According to PBEsol, BeCu4S5 (R3m, #160) (biaxially strained by +1% in the (11-20) plane) has a density of electronic states g(E) within roughly 0.2 eV on either side of the Fermi level of 0.625 states/eV per atom, an E_strained − E_unstrained of 1.243 meV/atom and a ⟨σ∥⟩ (tension positive) of 1.302 GPa.
At the HSE06+D3(BJ) level, InNbS3 (P21/m, #11) (biaxially strained by +0.5% in the (100) plane) shows a density of electronic states g(E) within roughly 0.2 eV on either side of the Fermi level of 0.146 states/eV per atom.
At the r²SCAN level, Lu2ZnNi2 (Immm, #71) (uniaxial strain ε = -4.5% along [100]) shows a density of electronic states g(E) within roughly 0.2 eV on either side of the Fermi level of 0.675 states/eV per atom, an E_strained − E_unstrained of 12.23 meV/atom and a uniaxial stress (+ tensile, − compressive) of -4.452 GPa.
According to HSE06+D3(BJ), Sn3S2Te4 (P3m1, #156) (at the lattice parameters of Zr3S2Te4) has a density of electronic states g(E) within roughly 0.2 eV on either side of the Fermi level of 0.173 states/eV per atom.
At the WC level, V2Ir3Zn (P4/mmm, #123) shows a density of electronic states g(E) within roughly 0.2 eV on either side of the Fermi level of 0.886 states/eV per atom.
According to PBEsol, CrV2WN4 (P-6m2, #187) (uniaxially strained by +3% along [0001], zero transverse strain) has a density of electronic states g(E) within roughly 0.2 eV on either side of the Fermi level of 0.554 states/eV per atom, an E_strained − E_unstrained of 20.00 meV/atom and a uniaxial stress (+ tensile, − compressive) of 24.45 GPa.
According to HSE06, V7Sn (I4/mmm, #139) has a density of electronic states g(E) within roughly 0.2 eV on either side of the Fermi level of 0.818 states/eV per atom, a Hill shear modulus of 42.07 GPa, a polycrystalline Young's modulus (Hill) of 117.8 GPa, a single-crystal elastic constant C11 of 294.3 GPa, a single-crystal elastic constant C12 of 144.1 GPa and a single-crystal elastic constant C13 of 146.7 GPa.
According to PBEsol, CrRu2MoN4 (P3m1, #156) has a density of electronic states g(E) within roughly 0.2 eV on either side of the Fermi level of 0.664 states/eV per atom.
According to LDA, La2GaTe (R-3m) has a density of electronic states g(E) within roughly 0.2 eV on either side of the Fermi level of 0.741 states/eV per atom and a Fermi-surface average of vF of 3.092 10⁵ m/s.
At the HSE12s level, Ti3Sn (Pm-3m, #221) (biaxially strained by -0.8% in the (001) plane) (remark: doubtful: the average over energy may be far from the value at the Fermi level itself, and can even change the other way) shows a density of electronic states g(E) within roughly 0.2 eV on either side of the Fermi level of 0.857 states/eV per atom.
At the LDA level, Hf3S5Te (P3m1, #156) shows a density of electronic states g(E) within roughly 0.2 eV on either side of the Fermi level of 0.204 states/eV per atom.
At the r²SCAN level, Ta3Ni4 (I4/mmm) (+2% uniaxial strain along [100], other dimensions held) shows a density of electronic states g(E) within roughly 0.2 eV on either side of the Fermi level of 0.472 states/eV per atom, an E_strained − E_unstrained of 4.856 meV/atom and a uniaxial stress (+ tensile, − compressive) of 5.729 GPa.
According to LDA, TiIn2AlO6 (R3, #146) (biaxially strained by +1% in the (0001) plane) has a density of electronic states g(E) within roughly 0.2 eV on either side of the Fermi level of 0.462 states/eV per atom, a spin polarisation of the electronic states near the Fermi level of 86.95 % and a largest on-site spin moment of 0.633 μ_B.
According to SCAN+rVV10, MgCuS2 (P3m1, #156) has a density of electronic states g(E) within roughly 0.2 eV on either side of the Fermi level of 0.620 states/eV per atom and a Fermi-surface average of vF of 2.983 10⁵ m/s.
According to PBEsol, Ag (Fm-3m, #225) (biaxially strained by -1.5% in the (110) plane) has a density of electronic states g(E) within roughly 0.2 eV on either side of the Fermi level of 0.259 states/eV per atom, a Fermi-surface average of vF of 14.28 10⁵ m/s and a ⟨σ∥⟩ (tension positive) of -2.956 GPa.
At the r²SCAN level, LaCuAl4Ge2 (R-3m) shows a density of electronic states g(E) within roughly 0.2 eV on either side of the Fermi level of 0.178 states/eV per atom.
According to LDA, Ca2ZrS2Se2 (I4/mmm, #139) (pressurized to 1 GPa) has a density of electronic states g(E) within roughly 0.2 eV on either side of the Fermi level of 0.099 states/eV per atom.
According to r²SCAN, In2AlS4 (I-4, #82) (at the lattice parameters of In2AlSe4) has a density of electronic states g(E) within roughly 0.2 eV on either side of the Fermi level of 0.365 states/eV per atom.
At the LAK level, Mg2Ge (P4/nmm, #129) shows a density of electronic states g(E) within roughly 0.2 eV on either side of the Fermi level of 0.265 states/eV per atom and a relative energy E_rel (reference: Fm-3m structure) of 121.0 meV/atom.
According to AM05, Y2ScInN (P4/mmm) has a density of electronic states g(E) within roughly 0.2 eV on either side of the Fermi level of 0.438 states/eV per atom, a Hill shear modulus of 73.59 GPa, a polycrystalline Young's modulus (Hill) of 176.6 GPa, a single-crystal elastic constant C11 of 202.4 GPa, a single-crystal elastic constant C12 of 35.76 GPa and a single-crystal elastic constant C13 of 54.10 GPa.
At the PBEsol level, Ta3Cr2Rh (P4/mmm, #123) (at the lattice parameters of Ta3Mo2Rh) shows a density of electronic states g(E) within roughly 0.2 eV on either side of the Fermi level of 0.785 states/eV per atom.
At the r²SCAN level, Zr4AsSe5 (C2/m, #12) (biaxially strained by -1.2% in the (001) plane) shows a density of electronic states g(E) within roughly 0.2 eV on either side of the Fermi level of 0.390 states/eV per atom, an E_strained − E_unstrained of 3.328 meV/atom and a ⟨σ∥⟩ (tension positive) of -1.898 GPa.
At the LDA level, Re2IrNi3Ga2 (P-4m2, #115) shows a density of electronic states g(E) within roughly 0.2 eV on either side of the Fermi level of 0.950 states/eV per atom, a Hill shear modulus of 69.31 GPa, a polycrystalline Young's modulus (Hill) of 191.8 GPa, a single-crystal elastic constant C11 of 318.7 GPa, a single-crystal elastic constant C12 of 268.1 GPa and a single-crystal elastic constant C13 of 238.7 GPa.
According to HSE06, Ru4CuGa5 (P4/mmm) has a density of electronic states g(E) within roughly 0.2 eV on either side of the Fermi level of 0.356 states/eV per atom.